First-principles data

CaWO4 (space group I41/a) by r2SCAN -> VRH shear modulus G 38.09 GPa, aggregate Young's modulus Y (VRH) 99.40 GPa, C11 152.3 GPa, C12 68.34 GPa, C13 47.99 GPa [observed: shear modulus 37.41 GPa (tetragonal, 293 K, Hill average of measured adiabatic single-crystal elastic constants), Young's modulus 96 GPa, C11 143.87 GPa (single crystal), C12 62.6 GPa (tetragonal, single crystal, 298 K), C13 41 GPa (scheelite, single crystal, 298 K)]
ScCsS2 (space group P6_3/mmc, no. 194) by r2SCAN -> VRH shear modulus G 30.78 GPa, aggregate Young's modulus Y (VRH) 76.73 GPa, C11 90.67 GPa, C12 30.47 GPa, C13 25.97 GPa
NbAg2 (space group Immm), on the lattice of NbPt2 by MACE-MPA-0 (machine-learned potential) -> VRH shear modulus G 54.40 GPa, aggregate Young's modulus Y (VRH) 149.7 GPa, ν_VRH 0.376, longitudinal sound speed in the polycrystalline material 5.104 km/s, transverse elastic wave velocity in the polycrystal 2.277 km/s, Debye temperature from elastic constants 301.8 K
Bi2ZnNi9 (space group P4/mmm, no. 123) by SevenNet-0 (machine-learned potential) -> VRH shear modulus G 49.69 GPa, aggregate Young's modulus Y (VRH) 133.5 GPa, C11 203.7 GPa, C12 105.4 GPa, C13 117.5 GPa, C33 189.0 GPa
B6Bi (space group R-3m) by PET-OMAD-S (machine-learned potential) -> VRH shear modulus G 113.3 GPa, aggregate Young's modulus Y (VRH) 272.3 GPa, C11 330.9 GPa, C12 125.8 GPa, C13 38.55 GPa, C33 313.6 GPa
Co2RhMgC (space group P4/mmm, no. 123) by SevenNet-0 (machine-learned potential) -> VRH shear modulus G 59.94 GPa, aggregate Young's modulus Y (VRH) 160.6 GPa, C11 271.9 GPa, C12 108.7 GPa, C13 101.3 GPa, C33 340.7 GPa
CoPt2Fe2Mn (space group P4/mmm, no. 123) by PET-OMat-S (machine-learned potential) -> VRH shear modulus G 68.50 GPa, aggregate Young's modulus Y (VRH) 182.5 GPa, C11 265.8 GPa, C12 116.7 GPa, C13 156.6 GPa, C33 236.6 GPa
NiCeSi (space group P6_3/mmc, no. 194) by PBEsol -> VRH shear modulus G 40.13 GPa, aggregate Young's modulus Y (VRH) 107.7 GPa, C11 190.8 GPa, C12 110.2 GPa, C13 86.29 GPa, C33 118.8 GPa
double perovskite TaLaCa2O6 by MACE-MPA-0 (machine-learned potential) -> VRH shear modulus G 56.03 GPa, aggregate Young's modulus Y (VRH) 146.5 GPa, ν_VRH 0.307, longitudinal sound speed in the polycrystalline material 5.913 km/s, transverse elastic wave velocity in the polycrystal 3.121 km/s, Debye temperature from elastic constants 427.8 K
ordered TiAuAl0.5In0.5 (space group P-4m2, no. 115) by PBEsol -> VRH shear modulus G 52.64 GPa, aggregate Young's modulus Y (VRH) 138.5 GPa, C11 203.8 GPa, C12 71.87 GPa, C13 99.07 GPa
Al2CuTi2 (space group R3m, no. 160) by EAM (force field) -> VRH shear modulus G 28.32 GPa, aggregate Young's modulus Y (VRH) 76.42 GPa, C11 138.6 GPa, C12 71.77 GPa, C13 53.11 GPa, C33 130.2 GPa
ordered BaS0.25Se0.75 (space group R-3m, no. 166) by PET-MAD-S 1.6 (machine-learned potential) -> VRH shear modulus G 24.85 GPa, aggregate Young's modulus Y (VRH) 61.97 GPa, C11 72.55 GPa, C12 22.00 GPa, C13 28.16 GPa, C33 65.36 GPa
CuCo4W (space group F-43m, no. 216) by EAM (force field) -> VRH shear modulus G 71.42 GPa, aggregate Young's modulus Y (VRH) 189.1 GPa, C11 253.1 GPa, C12 142.4 GPa, C44 84.72 GPa, ν_VRH 0.324
Ru3Cr (space group Pm-3m, no. 221), in the CrCo3 lattice by MACE-MPA-0 (machine-learned potential) -> VRH shear modulus G 257.6 GPa, aggregate Young's modulus Y (VRH) 697.1 GPa, C11 1044 GPa, C12 665.8 GPa, C44 316.8 GPa, ν_VRH 0.353
Ga2SrP2 (space group P6_3/mmc, no. 194) by r2SCAN -> VRH shear modulus G 50.35 GPa, aggregate Young's modulus Y (VRH) 121.1 GPa, C11 135.3 GPa, C12 37.37 GPa, C13 32.12 GPa
AgIrS4 (space group P2/m, no. 10) by PBEsol -> VRH shear modulus G 42.37 GPa, aggregate Young's modulus Y (VRH) 103.2 GPa, ν_VRH 0.217, longitudinal sound speed in the polycrystalline material 4.234 km/s, transverse elastic wave velocity in the polycrystal 2.544 km/s, Debye temperature from elastic constants 319.0 K
half-Heusler HfNiSn (space group F-43m) by WC -> VRH shear modulus G 83.74 GPa, aggregate Young's modulus Y (VRH) 209.6 GPa, C11 263.1 GPa, C12 79.13 GPa, C44 78.65 GPa [observed: shear modulus 65.9 GPa (half-Heusler, isotropic polycrystal, printed as c44, RUS), Young's modulus 161.1 GPa (half-Heusler, polycrystal, hot-pressed, RUS)]
Cd2SrSb2 (space group P-3m1, no. 164), in the SrCd2As2 lattice by MACE-MPA-0 (machine-learned potential) -> VRH shear modulus G 18.34 GPa, aggregate Young's modulus Y (VRH) 51.00 GPa, C11 119.9 GPa, C12 72.99 GPa, C13 57.14 GPa, C33 95.23 GPa
ordered Ta0.5Nb0.5Co2Mo (space group P-4m2, no. 115) by PET-OMat-S (machine-learned potential) -> VRH shear modulus G 56.89 GPa, aggregate Young's modulus Y (VRH) 155.5 GPa, C11 288.8 GPa, C12 121.4 GPa, C13 173.5 GPa, C33 237.9 GPa
Al3Ga2InP6 (space group R3, no. 146) by GFN1-xTB (tight binding) -> VRH shear modulus G 35.18 GPa, aggregate Young's modulus Y (VRH) 90.50 GPa, C11 122.3 GPa, C12 51.15 GPa, C13 36.36 GPa, C33 143.4 GPa
TaZr5Ge4 (space group P4/m, no. 83) by PET-OMAD-S (machine-learned potential) -> VRH shear modulus G 73.89 GPa, aggregate Young's modulus Y (VRH) 185.7 GPa, C11 236.4 GPa, C12 78.34 GPa, C13 87.69 GPa, C33 172.0 GPa
ZnCd2O2Cl2 (space group C2/m, no. 12) by SevenNet-l3i5 (machine-learned potential) -> VRH shear modulus G 19.88 GPa, aggregate Young's modulus Y (VRH) 53.20 GPa, ν_VRH 0.338, longitudinal sound speed in the polycrystalline material 3.984 km/s, transverse elastic wave velocity in the polycrystal 1.972 km/s, Debye temperature from elastic constants 250.4 K
Ti2FeSi2 (space group P4/mbm, no. 127) by PET-OMat-S (machine-learned potential) -> VRH shear modulus G 88.27 GPa, aggregate Young's modulus Y (VRH) 221.5 GPa, C11 230.7 GPa, C12 91.35 GPa, C13 127.0 GPa, C33 201.3 GPa
Zn3As2 (space group P-3m1, no. 164) by MACE-MPA-0 (machine-learned potential) -> VRH shear modulus G 10.34 GPa, aggregate Young's modulus Y (VRH) 29.49 GPa, C11 91.98 GPa, C12 63.55 GPa, C13 43.60 GPa, C33 109.8 GPa [observed: Zn3As2 (phase not stated): Young's modulus 54 GPa (polycrystal, ultrasonic wave velocities)]
Au4NiPt5 (space group P4/mmm, no. 123) by EAM (force field) (remark: doubtful: it relaxed to a cell whose proportions differ from the given one's by over 8%) -> VRH shear modulus G 40.02 GPa, aggregate Young's modulus Y (VRH) 113.1 GPa, C11 269.2 GPa, C12 177.6 GPa, C13 205.5 GPa, C33 245.7 GPa
ordered K2Au2Sn0.5Si0.5 (space group C2, no. 5) by PET-MAD-S 1.6 (machine-learned potential) -> VRH shear modulus G 11.55 GPa, aggregate Young's modulus Y (VRH) 30.64 GPa, ν_VRH 0.326, longitudinal sound speed in the polycrystalline material 2.624 km/s, transverse elastic wave velocity in the polycrystal 1.333 km/s, Debye temperature from elastic constants 146.7 K
In2PdRh (space group P4/mmm, no. 123), relaxed from P4/mmm polymorph 2 by PET-OMat-S (machine-learned potential) -> VRH shear modulus G 35.73 GPa, aggregate Young's modulus Y (VRH) 97.91 GPa, C11 161.4 GPa, C12 97.55 GPa, C13 117.5 GPa, C33 142.6 GPa
In2Al2BaO7 (space group P6_3/m, no. 176), under 4.5 GPa pressure by PBEsol -> VRH shear modulus G 60.09 GPa, aggregate Young's modulus Y (VRH) 159.4 GPa, C11 228.1 GPa, C12 121.3 GPa, C13 102.5 GPa
NiO2 (space group P63mc) by r2SCAN+D3(BJ) -> VRH shear modulus G 50.85 GPa, aggregate Young's modulus Y (VRH) 126.0 GPa, C11 389.1 GPa, C12 93.07 GPa, C13 19.84 GPa, C33 42.15 GPa
BiCdCsBr6 (space group P-31c, no. 163) by PET-MAD-S 1.6 (machine-learned potential) -> VRH shear modulus G 4.80 GPa, aggregate Young's modulus Y (VRH) 12.98 GPa, C11 25.45 GPa, C12 14.07 GPa, C13 11.86 GPa, C33 14.54 GPa
Ir5Ni (space group Cmmm) by SevenNet-0 (machine-learned potential) -> VRH shear modulus G 68.23 GPa, aggregate Young's modulus Y (VRH) 191.0 GPa, ν_VRH 0.400, longitudinal sound speed in the polycrystalline material 4.506 km/s, transverse elastic wave velocity in the polycrystal 1.841 km/s, Debye temperature from elastic constants 257.3 K
AgGaS2 (space group P-4m2), on the lattice of AgGaSe2 by PBEsol -> VRH shear modulus G 22.22 GPa, aggregate Young's modulus Y (VRH) 54.49 GPa, C11 69.62 GPa, C12 6.54 GPa, C13 22.86 GPa, C33 54.81 GPa [observed: unstrained AgGaS2 (I-42d): shear modulus 19 GPa, Young's modulus 52 GPa]